{"formula": "clean Cu(111)", "case": "reaction [C2H3O2]* + Ru(PhEt)(Et-chd) → [C2H3O2]Ru(PhEt)* + Et-chd (Ru(PhEt)(Et-chd) = (1-ethyl-1,4-cyclohexadiene)(ethylbenzene)ruthenium) at a full inhibitor layer of acetic acid (bound by AcOH → C2H3O2* + ½ H2; 6.7 per nm²), less one molecule per cell,, cell footprint 1.48 nm²", "xc": "rev-vdW-DF2//r²SCAN+rVV10", "remark": "not checked against measurements", "reaction energy from the separated reactants to the separated products [eV]": 1.66}
{"formula": "amorphous HfO2 with 6.7×10¹⁴ OH/cm²", "case": "reaction C6H15OSi* + H2O → C6H16OSi + OH* at a full inhibitor layer of butyl(dimethylamino)dimethylsilane (bound by SiMe2(nBu)(NMe2) + H* → SiC6H15* + C2H7N; 2.5 per nm²), cell footprint 1.19 nm²", "xc": "optB88-vdW//r²SCAN+rVV10", "remark": "r2SCAN+rVV10 missed its lab check on layers' densities and losses; one patch of a glass that a learned potential made; other bonds change too", "adsorbed-product state energy with respect to the isolated reactants [eV]": -0.47, "reaction energy from the separated reactants to the separated products [eV]": 0.87, "energy required to desorb the gaseous product [eV]": 1.34}
{"formula": "dried amorphous SiO2, with strained, exposed Si and 1.4 free OH per nm²", "case": "reaction O-H* + RuCp2 → O-Ru(C5H5)* + CpH (RuCp2 = bis(cyclopentadienyl)ruthenium), 1.45 nm² cell", "xc": "rev-vdW-DF2//r²SCAN+rVV10", "remark": "not checked against measurements; one patch of a glass that a learned potential made; the slab has a lower form", "adsorbed-product state energy with respect to the isolated reactants [eV]": 0.40, "reaction energy from the separated reactants to the separated products [eV]": 1.96, "energy required to desorb the gaseous product [eV]": 1.56}
{"formula": "clean Mo(110)", "case": "reaction C4H9S* → C4H9* + S* at a full inhibitor layer of butanethiol (bound by BuSH → C4H9S* + ½ H2; 5.9 per nm²), cell footprint 1.54 nm²", "xc": "r²SCAN+rVV10", "remark": "this method missed its lab check on layers' densities and losses; the products may lie far above their lowest places", "reaction energy to the adsorbed products [eV]": -0.21}